hexagonal InMn$_{2}$N (space group P6$_{3}$/mmc) was studied in SevenNet-0 (machine-learned potential) (remark: not the ground state), where its shear modulus (Hill average) equals 25.29 GPa, its Young's modulus (Hill average) equals 68.69 GPa, its elastic constant C11 equals 171.4 GPa, its elastic constant C12 equals 102.9 GPa, its elastic constant C13 equals 42.15 GPa and its elastic constant C33 equals 86.35 GPa.
trigonal Sn$_{2}$C$_{13}$Si (space group P3m1) was studied in PET-OMat-S (machine-learned potential), where its shear modulus (Hill average) equals 81.84 GPa, its Young's modulus (Hill average) equals 202.3 GPa, its elastic constant C11 equals 462.7 GPa, its elastic constant C12 equals 111.3 GPa, its elastic constant C13 equals 25.48 GPa and its elastic constant C33 equals 133.5 GPa.
tetragonal AlTaTi$_{2}$ (space group P4/mmm) was studied in MACE-MPA-0 (machine-learned potential), where its shear modulus (Hill average) equals 36.23 GPa, its Young's modulus (Hill average) equals 99.30 GPa, its elastic constant C11 equals 137.4 GPa, its elastic constant C12 equals 132.8 GPa, its elastic constant C13 equals 100.4 GPa and its elastic constant C33 equals 213.0 GPa.
cubic ZnIr$_{2}$Mn (space group Fm$\bar{3}$m) was studied in MACE-MPA-0 (machine-learned potential) (remark: not the ground state), where its shear modulus (Hill average) equals 90.74 GPa, its Young's modulus (Hill average) equals 239.5 GPa, its elastic constant C11 equals 277.0 GPa, its elastic constant C12 equals 194.0 GPa, its elastic constant C44 equals 152.1 GPa and its Poisson's ratio (Hill average) equals 0.320.